DFT results

amorphous indium gallium oxide with an atomic In:Ga ratio of 1:5, O atom (bonded to 3 Ga; 3.16 Å from the defect) at an O vacancy holding one H (charge -1; as H on metal; the missing O was bonded to 3 Ga; nearest metals Ga at 1.8 Å, Ga at 1.8 Å, Ga at 2.6 Å, Ga at 3.4 Å and Ga at 3.5 Å) / r2SCAN (remark: not checked against measurements; a learned potential made the glass; metals trap two of the electrons, and in HSE06 such forms are almost never as stable as charge +1; includes a lasting rearrangement of the glass; without the cell's charged background, about 0.2 eV higher per unit of positive charge; with the core hole its sign may differ) / initial-state O 1s core-level shift (CLS) from the mean O binding energy in the defect-free film: 0.67 eV / O 1s binding energy shift in the initial-state approximation, relative to the same atom without the defect: 0.56 eV
amorphous oxide with a metal composition of In:Ga:Zn = 2:3:1, O atom (bonded to 2 In and 1 Ga; 3.16 Å from the defect) at an O vacancy (charge 0; the missing O was bonded to 1 In, 2 Ga and 1 Zn; nearest metals In at 1.6 Å, Ga at 1.7 Å, Ga at 2.3 Å, Zn at 2.8 Å and Ga at 3.4 Å) / r2SCAN (remark: not checked against measurements; a learned potential made the glass; with the core hole its sign may differ) / initial-state O 1s core-level shift (CLS) from the mean O binding energy in the defect-free film: -0.22 eV / O 1s binding energy shift in the initial-state approximation, relative to the same atom without the defect: -0.19 eV
amorphous In-Ga oxide (In:Ga = 1:1), O atom (bonded to 3 In; to 3 In and 1 Ga without the defect; 2.96 Å from the defect) at an O vacancy holding one H (charge -1; as H on metal; the missing O was bonded to 4 In; nearest metals In at 2.0 Å, In at 2.1 Å, In at 2.3 Å, In at 2.4 Å and In at 3.8 Å) / r2SCAN (remark: not checked against measurements; a learned potential made the glass; it may ionize in a larger cell; metals trap two of the electrons, and in HSE06 such forms are almost never as stable as charge +1; without the cell's charged background, about 0.2 eV higher per unit of positive charge; with the core hole its sign may differ) / initial-state O 1s core-level shift (CLS) from the mean O binding energy in the defect-free film: 0.10 eV / O 1s binding energy shift in the initial-state approximation, relative to the same atom without the defect: -0.02 eV
amorphous indium gallium oxide with an atomic In:Ga ratio of 1:2, O atom (bonded to 2 In and 2 Ga; 2.91 Å from the defect) at an O vacancy (charge +2; the missing O was bonded to 3 Ga; nearest metals Ga at 2.2 Å, Ga at 2.6 Å, Ga at 2.6 Å, Ga at 3.1 Å and Ga at 3.2 Å) / r2SCAN (remark: not checked against measurements; a learned potential made the glass; includes a lasting rearrangement of the glass; without the cell's charged background, about 0.2 eV higher per unit of positive charge; with the core hole its sign may differ) / initial-state O 1s core-level shift (CLS) from the mean O binding energy in the defect-free film: -0.03 eV / O 1s binding energy shift in the initial-state approximation, relative to the same atom without the defect: -0.27 eV
amorphous gallium zinc oxide with an atomic Ga:Zn ratio of 5:1, O atom (bonded to 3 Ga; to 3 Ga and 1 Zn without the defect; 2.77 Å from the defect) at an O vacancy with one H 3.9 Å away (charge +1; as H on metal; the missing O was bonded to 3 Ga; the metals nearest to the vacant site are Ga at 1.8 Å, Ga at 2.1 Å, Ga at 2.4 Å, Ga at 2.9 Å and Ga at 3.2 Å) / r2SCAN (remark: not checked against measurements; a learned potential made the glass; without the cell's charged background, about 0.2 eV higher per unit of positive charge; with the core hole its sign may differ) / initial-state O 1s core-level shift (CLS) from the mean O binding energy in the defect-free film: 0.51 eV / O 1s binding energy shift in the initial-state approximation, relative to the same atom without the defect: 0.43 eV
amorphous In-Ga-Zn oxide (In:Ga:Zn = 10:1:1), O atom (bonded to 1 In, 1 Ga and 1 Zn; 3.82 Å from the defect) at an O vacancy with one H 2.3 Å away (charge -1; as H on metal; the missing O was bonded to 3 In; the metals nearest to the vacant site are In at 1.5 Å, In at 1.9 Å, In at 2.3 Å, In at 3.1 Å and In at 3.5 Å) / r2SCAN (remark: not checked against measurements; a learned potential made the glass; it may ionize in a larger cell; metals trap two of the electrons, and in HSE06 such forms are almost never as stable as charge +1; without the cell's charged background, about 0.2 eV higher per unit of positive charge; with the core hole its sign may differ) / initial-state O 1s core-level shift (CLS) from the mean O binding energy in the defect-free film: 0.57 eV / O 1s binding energy shift in the initial-state approximation, relative to the same atom without the defect: 0.17 eV
amorphous indium zinc oxide with an atomic In:Zn ratio of 2:1, O atom (bonded to 4 In; 3.27 Å from the defect) at an O vacancy with one H 4.4 Å away (charge -1; as H on metal; the missing O was bonded to 2 In and 2 Zn; the metals nearest to the vacant site are In at 1.8 Å, In at 2.0 Å, Zn at 2.2 Å, Zn at 3.2 Å and In at 3.5 Å) / r2SCAN (remark: not checked against measurements; a learned potential made the glass; the structure isn't a minimum in HSE06; it may ionize in a larger cell; metals trap two of the electrons, and in HSE06 such forms are almost never as stable as charge +1; without the cell's charged background, about 0.2 eV higher per unit of positive charge; with the core hole its sign may differ) / initial-state O 1s core-level shift (CLS) from the mean O binding energy in the defect-free film: -0.24 eV / O 1s binding energy shift in the initial-state approximation, relative to the same atom without the defect: -0.01 eV
amorphous indium gallium oxide with an atomic In:Ga ratio of 2:1, O atom (bonded to 3 In; 2.44 Å from the defect) at interstitial H (charge -1; as a hydroxyl; nearest metals In at 2.6 Å, In at 2.6 Å, In at 2.8 Å, In at 2.9 Å and In at 3.3 Å) / r2SCAN (remark: not checked against measurements; a learned potential made the glass; metals trap two of the electrons, and in HSE06 such forms are almost never as stable as charge +1; without the cell's charged background, about 0.2 eV higher per unit of positive charge; with the core hole its sign may differ) / initial-state O 1s core-level shift (CLS) from the mean O binding energy in the defect-free film: -0.26 eV / O 1s binding energy shift in the initial-state approximation, relative to the same atom without the defect: -0.04 eV
amorphous indium zinc oxide with an atomic In:Zn ratio of 1:3, O atom (bonded to 2 In and 2 Zn; 3.24 Å from the defect) at an O vacancy holding one H (charge -1; as H on metal; the missing O was bonded to 3 In and 1 Zn; nearest metals Zn at 1.8 Å, In at 1.9 Å, Zn at 2.0 Å, In at 2.8 Å and In at 3.7 Å) / r2SCAN (remark: not checked against measurements; a learned potential made the glass; it may ionize in a larger cell; metals trap two of the electrons, and in HSE06 such forms are almost never as stable as charge +1; includes a lasting rearrangement of the glass; without the cell's charged background, about 0.2 eV higher per unit of positive charge; with the core hole its sign may differ) / initial-state O 1s core-level shift (CLS) from the mean O binding energy in the defect-free film: -0.20 eV / O 1s binding energy shift in the initial-state approximation, relative to the same atom without the defect: -0.05 eV
amorphous oxide with a metal composition of In:Ga:Zn = 1:3:6, O atom (bonded to 1 In, 1 Ga and 1 Zn; 3.48 Å from the defect) at an O vacancy (charge 0; the missing O was bonded to 1 In, 1 Ga and 2 Zn; nearest metals Zn at 1.6 Å, Zn at 1.7 Å, In at 2.2 Å, Ga at 2.4 Å and Zn at 2.8 Å) / r2SCAN (remark: not checked against measurements; a learned potential made the glass; with the core hole its sign may differ) / initial-state O 1s core-level shift (CLS) from the mean O binding energy in the defect-free film: -0.34 eV / O 1s binding energy shift in the initial-state approximation, relative to the same atom without the defect: -0.20 eV
amorphous oxide with a metal composition of In:Ga:Zn = 3:2:1, O atom (bonded to 2 Ga and 1 Zn; 2.70 Å from the defect) at interstitial H (charge -1; as H on metal; nearest metals Ga at 1.7 Å, Ga at 1.9 Å, Ga at 2.8 Å, Ga at 2.9 Å and In at 3.3 Å) / r2SCAN (remark: not checked against measurements; a learned potential made the glass; usually not the lowest form at this charge; without the cell's charged background, about 0.2 eV higher per unit of positive charge; with the core hole its sign may differ) / initial-state O 1s core-level shift (CLS) from the mean O binding energy in the defect-free film: -0.12 eV / O 1s binding energy shift in the initial-state approximation, relative to the same atom without the defect: -0.09 eV
amorphous Ga₂O₃ (a-Ga₂O₃), O atom (bonded to 3 Ga; 3.36 Å from the defect) at interstitial H (charge -1; as H on metal; nearest metals Ga at 1.6 Å, Ga at 1.8 Å, Ga at 3.3 Å, Ga at 3.3 Å and Ga at 3.4 Å) / r2SCAN (remark: not checked against measurements; a learned potential made the glass; usually not the lowest form at this charge; without the cell's charged background, about 0.2 eV higher per unit of positive charge; with the core hole its sign may differ) / initial-state O 1s core-level shift (CLS) from the mean O binding energy in the defect-free film: -0.29 eV / O 1s binding energy shift in the initial-state approximation, relative to the same atom without the defect: 0.01 eV
amorphous InGaZnO₄ (a-InGaZnO₄), O atom (bonded to 2 Ga and 1 Zn; 2.83 Å from the defect) at interstitial H (charge -1; as H on metal; nearest metals Ga at 1.7 Å, Zn at 1.7 Å, Zn at 2.7 Å, Ga at 3.3 Å and Ga at 3.3 Å) / r2SCAN (remark: not checked against measurements; a learned potential made the glass; usually not the lowest form at this charge; includes a lasting rearrangement of the glass; without the cell's charged background, about 0.2 eV higher per unit of positive charge; with the core hole its sign may differ) / initial-state O 1s core-level shift (CLS) from the mean O binding energy in the defect-free film: 0.44 eV / O 1s binding energy shift in the initial-state approximation, relative to the same atom without the defect: 0.03 eV
amorphous Ga-Zn oxide (Ga:Zn = 2:1), O atom (neighbours Ga at 1.86 Å (which has 4 O), Ga at 1.87 Å (4 O), Ga at 1.91 Å (4 O)), defect-free, quenched sample 7 / r2SCAN (remark: not checked against measurements; a learned potential made the glass) / initial-state O 1s core-level shift (CLS) from the mean O binding energy in the defect-free film: 0.36 eV
amorphous indium zinc oxide with an atomic In:Zn ratio of 1:2, O atom (bonded to 2 In and 2 Zn; 3.29 Å from the defect) at an O vacancy (charge 0; the missing O was bonded to 3 Zn; nearest metals Zn at 1.5 Å, Zn at 1.7 Å, Zn at 1.7 Å, Zn at 2.9 Å and Zn at 3.2 Å) / r2SCAN (remark: not checked against measurements; a learned potential made the glass; with the core hole its sign may differ) / initial-state O 1s core-level shift (CLS) from the mean O binding energy in the defect-free film: 0.15 eV / O 1s binding energy shift in the initial-state approximation, relative to the same atom without the defect: -0.17 eV
amorphous oxide with a metal composition of In:Ga:Zn = 3:1:1, O atom (bonded to 2 In and 1 Ga; 3.62 Å from the defect) at an O vacancy with one H 3.6 Å away (charge -1; as H on metal; the missing O was bonded to 2 In and 1 Zn; the metals nearest to the vacant site are In at 1.6 Å, In at 2.1 Å, In at 2.2 Å, Zn at 2.6 Å and Zn at 3.1 Å) / r2SCAN (remark: not checked against measurements; a learned potential made the glass; it may ionize in a larger cell; metals trap two of the electrons, and in HSE06 such forms are almost never as stable as charge +1; without the cell's charged background, about 0.2 eV higher per unit of positive charge; with the core hole its sign may differ) / initial-state O 1s core-level shift (CLS) from the mean O binding energy in the defect-free film: -0.26 eV / O 1s binding energy shift in the initial-state approximation, relative to the same atom without the defect: 0.16 eV